Simulation summary

PBE+D3(BJ) gives In₂PAs (#6) (remark: doubtful: it includes the strain energy of another functional's geometry) a ΔE relative to the Pm ordered structure (44% unlike pairs) of -0.357 meV per atom.